BiFeO3 [Cc]; DFT (r2SCAN); calculated E_gap: 1.86 eV
quartz (SiO2) [P3221]; r²SCAN0; calculated E_gap: 9.01 eV [measured: band gap = 9.0 eV (quartz, approximate)]
Fe3O2Br5 [C2/m]; r²SCAN+U+rVV10; calculated E_gap: 1.79 eV
La2GaPS6 [Pc]; hybrid DFT (HSE06); calculated E_gap: 2.92 eV